Computed values

rhombohedral Na3Tl3NiBr8 (sodium thallium nickel bromide) in R-3m; DFT-HSE06; sizes of the largest moments within atomic spheres (Ni): 1.68 μB
triclinic RuCuLaBaO6 in P1; DFT-r2SCAN; hole mass (at 6° from the normal to the ab plane): 1.1 m_e; hole mass (at 6° from [110]): 8.3 m_e; hole mass (at 7° from [1−10]): 12 m_e
Ag3Te2Cl in P-1; r2SCAN+rVV10; energy above hull: 60 meV/atom; cohesive energy: 2.85 eV/atom; density: 6.71 g/cm³; formation energy with spin-orbit coupling: -0.210 eV/atom
orthorhombic Na3I2Cl in Immm; r2SCAN+rVV10; calculated band gap: 4.26 eV